Computed values

YSeO3F [P21/m], (010)-oriented surface, t_film = 10.5 Å
functional: r2SCAN+D3(BJ)-ATM
ionization potential: 6.88 eV

Mg4SeTe3 [R3m], (11-20) surface, 8.9 Å film
functional: DFT-PBEsol
ionization potential: 5.93 eV

Al4PAsSb2 [P3m1], (11-20) surface, 6.2 Å film
functional: DFT (r2SCAN)
ionization potential: 5.37 eV

LuHOSe [P21/m], (100)-oriented surface, t_film = 10.1 Å
functional: hybrid DFT (HSE06)
ionization potential: 5.72 eV